First-principles data

Nb4Mo in I4/m; MACE-MPA-0 (machine-learned potential); formation energy from the elements: -0.1 eV atom⁻¹
ordered Ga1.5Al0.5Se0.5Te2.5 in Cm; DFT (r2SCAN); formation energy from the elements: -0.5 eV atom⁻¹
BaSc2As2 in I4/mmm; DFT (r2SCAN); formation energy from the elements: -1.3 eV atom⁻¹
TiHf2TaSe8 in P2/m; r2SCAN+D3(BJ); formation energy from the elements: -1.3 eV atom⁻¹
Rb4AuBr2Cl in P2/m; PET-OMAD-S (machine-learned potential); formation energy from the elements: -1.4 eV atom⁻¹
ordered Ba0.75Sr0.25O2 in Fmmm; hybrid DFT (HSE06); formation energy from the elements: -1.9 eV atom⁻¹
CsRbAuP in Ama2; hybrid DFT (HSE06); formation energy from the elements: -0.5 eV atom⁻¹
Nb6Mo in C2/m; PET-OMAD-S (machine-learned potential); formation energy from the elements: 0.0 eV atom⁻¹
Ta3NbSe3S3 in Pm; DFT-PBEsol; formation energy from the elements: -1.0 eV atom⁻¹
Rb2WClI3Br2 in Cm; DFT-PBEsol; formation energy from the elements: -1.0 eV atom⁻¹
ordered Sn0.25Ge0.5Si0.25Te2 in P-4; DFT-PBEsol; formation energy from the elements: 0.0 eV atom⁻¹
V2MnNi3Ga2 in Pn-3m; SevenNet-0 (machine-learned potential); formation energy from the elements: -0.3 eV atom⁻¹